Simulation summary

| compound | space group | system | method | remark | result |
|---|---|---|---|---|---|
| trigonal Hf2SSe5Sn | No. 156 | under biaxial strain of +1% in the (0001) plane | HSE06+D3 | - | me* 0.44 mₑ |
| CrTi2SiC4 | P3m1 | - | GGA-PBEsol | - | cell volume per atom 11.6 Å³/atom |
| Co6Al2BC | R-3m | - | r²SCAN | - | cell volume per atom 10.4 Å³/atom |
| hexagonal thulium copper germanide (TmCuGe) | No. 186 | - | GGA-PBEsol | - | D(E) averaged from about 0.2 eV below to about 0.2 eV above EF 2.840 states/eV per atom; DOS spin polarization near EF -85.12 %; largest local spin magnetic moment μ_spin 1.460 Bohr magnetons |
| monoclinic zinc tin sulfide (ZnSnS) | No. 11 | - | GGA-PBEsol | - | wavenumber of the lowest-lying optical phonon at the Brillouin zone centre (negative if imaginary) 57.16 cm⁻¹ |
| Li2SiWO6 | R3 | - | LDA | doubtful | reciprocal of the direction-averaged inverse hole effective mass 2.412 mₑ |
| cubic calcium fluoride (CaF2) | No. 225 | under biaxial strain of -3% in the (110) plane | GGA-PBEsol | - | reciprocal of the direction-averaged inverse hole effective mass 1.790 mₑ; E_strain 11.94 meV per atom; avg. in-plane stress (+ = tension) -5.022 GPa |
| rhombohedral Cd3S3Se2Sn2 | No. 160 | - | GGA-PBEsol | - | cell volume per atom 29.0 Å³/atom |
| monoclinic ordered ZnSiAs1.5P0.5 | No. 5 | - | evGW0@r²SCAN | - | theoretical energy gap 1.74 eV |
| orthorhombic W-Mo-Ni compound W2Mo3Ni | No. 47 | - | PET-OMat-S (machine-learned potential) | - | ΔHf 0.30 eV/atom |
| rhombohedral Cd4Se4SnTe | No. 160 | under biaxial strain of +2.4% in the (0001) plane | r²SCAN | - | D(E) averaged from about 0.2 eV below to about 0.2 eV above EF 0.126 states/eV per atom; E_strain 8.055 meV per atom; avg. in-plane stress (+ = tension) 2.266 GPa |
| niccolite (AsNi) | - | - | r²SCAN | - | wavenumber of the lowest-lying optical phonon at the Brillouin zone centre (negative if imaginary) 118.2 cm⁻¹ |
| orthorhombic magnesium indium fluoride (MgInF5) | No. 71 | - | PET-MAD-S 1.6 (machine-learned potential) | - | Hill-averaged shear modulus GH 41.34 GPa; isotropic Young's modulus in the Voigt–Reuss–Hill (VRH) scheme 107.0 GPa; polycrystalline Poisson's ratio ν (Hill average) 0.294; longitudinal wave velocity of the polycrystalline aggregate 5.899 km s⁻¹; polycrystalline shear wave velocity 3.187 km s⁻¹; θD from elastic constants 443.1 K |
| triclinic C5H4N2O3Te2 | No. 2 | - | rVV10 | doubtful: the cell isn't fully relaxed | compression modulus 17 GPa |
| tetragonal Nb-Pt compound Nb2Pt3 | No. 139 | - | BEEF-vdW | - | D(E) averaged from about 0.2 eV below to about 0.2 eV above EF 0.630 states/eV per atom |
| orthorhombic yttrium aluminum oxide (YAlO3) | No. 62 | under biaxial strain of +1% in the (100) plane | HSE | - | theoretical direct band gap 7.274 eV |
| monoclinic Ge5Nb2SiW | No. 5 | - | PET-MAD-S 1.6 (machine-learned potential) | - | ΔHf -0.20 eV/atom |
| trigonal C3Ge3PbZr5 | No. 156 | - | r²SCAN | - | ΔHf -0.12 eV/atom |
| monoclinic indium gallium phosphide (In5GaP6) | No. 12 | - | GGA-PBEsol | - | unit cell dimension a 19.81 Å; b-axis lattice constant 3.806 Å; lattice parameter c 6.735 Å; mass density 5.766 g/cc; mean nearest-neighbour (NN) spacing 2.599 Å; β (conventional cell) 109.8 degrees |
| orthorhombic CdClCs2I3 | No. 71 | - | mBJ | - | me* 0.58 mₑ |
| monoclinic Fe-Co compound Fe5Co2 | No. 12 | ε_[010] = +1.5%, uniaxial | GGA-PBEsol | - | unit cell dimension a 8.810 Å; b-axis lattice constant 2.841 Å; lattice parameter c 6.241 Å; mass density 8.532 g/cc; mean nearest-neighbour (NN) spacing 2.423 Å; minimum first-shell distance around Fe 2.423 Å |
| tetragonal F2OSn2 | No. 137 | - | r²SCAN | - | reciprocal of the direction-averaged inverse hole effective mass 1.306 mₑ |
| Zr3Nb3Ir2 | Pmm2 | +2.25% shear strain between [100] and [001] | GGA-PBEsol | - | theoretical energy gap 0.00 eV |
| rhombohedral silver germanide (Ag5Ge) | No. 155 | - | GGA-PBEsol | - | elastic constant C33 171.4 GPa; elastic constant C44 26.30 GPa; polycrystalline Poisson's ratio ν (Hill average) 0.394; longitudinal wave velocity of the polycrystalline aggregate 3.818 km s⁻¹; polycrystalline shear wave velocity 1.596 km s⁻¹; θD from elastic constants 210.3 K |